O on Os(0001) under -2% strain by the mean of r2SCAN and BEEF-vdW -> O chemisorption energy at 1/4 ML -2.40 eV, differential O adsorption energy from 1/4 to 1/2 ML -1.99 eV, ΔΦ at 1/4 ML 0.05 eV, ν⊥(O) at 1/4 ML 527 cm-1, energy cost of switching the first and second atomic layers with O on the surface 0.00 eV atom⁻¹
B migration along Si²⁺-O-Si⁴⁺ at the Si(001)/SiO2 interface (model B, across site 21, Si-O-Si angle 150°) by hybrid DFT (HSE06) -> form. energy w.r.t. the atom in c-Si 3.18 eV, final-state energy relative to the initial state of the hop 0.340 eV, activation energy for migration 0.6 eV
substitutional P on Si site 3 (2 Ti, 1 Ge and 2 Si neighbors) in plane 1 of the amorphous Ti0.62(Si,Ge)0.38/Si0.5Ge0.5 interface (sample 1) by r2SCAN (VASP, relaxed, k points: 4) -> impurity segregation energy from the bulk -1.26 eV, electron SBH shift -0.162 eV, change in volume relative to the undoped structure -2.76 Å³
Sb substituting for Si in plane 1 of the amorphous Ti0.50(Si,Ge)0.50 contact interface with Si0.5Ge0.5 (site 5, 4 Ti and 2 Si neighbors, wide sample 4) by HSE06 (our DFT code, unrelaxed, spin orbit: False) -> impurity segregation energy from the bulk -0.83 eV, electron SBH shift -0.046 eV
S-for-Si substitution in layer 3 of a-Ti0.50(Si,Ge)0.50/Si0.5Ge0.5 interface sample 13 (site 2, NN: 1 Ge + 3 Si) by HSE06 with spin–orbit coupling -> impurity segregation energy from the bulk -1.93 eV, electron SBH shift -0.680 eV
O on Ag(111) under -2% strain by the mean of r2SCAN and BEEF-vdW -> O chemisorption energy at 1/4 ML -0.24 eV, differential O adsorption energy from 1/4 to 1/2 ML 0.71 eV, ΔE_ads(O, 1/2 → 1 ML) 1.69 eV, ΔΦ at 1/4 ML 1.37 eV, ν⊥(O) at 1/4 ML 386 cm-1, energy cost of switching the first and second atomic layers with O on the surface 0.00 eV atom⁻¹
O hopping along Si³⁺-O-Si³⁺ at a Si(111)/SiO2 interface, model E (across 12: Si-O-Si 128°) by hybrid DFT (HSE06) -> form. energy w.r.t. the atom in c-Si 4.20 eV, final-state energy relative to the initial state of the hop 0.000 eV, activation energy for migration 1.10 eV
Si migration along O-Si⁴⁺-O at the Si(001)/SiO2 interface (model A, around site 12, Si-O-Si angles 136° and 139°) by hybrid DFT (HSE06) -> form. energy w.r.t. the atom in c-Si 2.80 eV
O adsorbed on monolayer Mo on Ir(111) under +0.8% strain by the mean of r2SCAN and BEEF-vdW -> O chemisorption energy at 1/4 ML -4.32 eV, ΔΦ at 1/4 ML -0.20 eV, energy cost of switching the first and second atomic layers with O on the surface 0.63 eV atom⁻¹
a-Ti0.50Si0.50/Si (contact sample 17, dopant: P_Si, plane 5, site 1, NN: 4 Si) by r2SCAN (VASP, unrelaxed, k points: 6) -> impurity segregation energy from the bulk -0.36 eV, electron SBH shift -0.831 eV
a-Pt0.50Si0.50/Si (contact sample 4, dopant: S_Si, plane 2, site 2, NN: 4 Si) by DFT (r2SCAN) -> change in volume relative to the undoped structure 4.40 Å³, post-dopant-removal residual energy 0.00061 eV, magnitude of the irreversible volume change left after dopant removal 0.13 Å³
GB in Ru with boundary plane (11-24) by r2SCAN (our DFT code, on a learned potential's structure, cutoff ev: 500, lead ang: 26, transmission mesh ang: 130) -> specific resistance 0.682 fΩ m²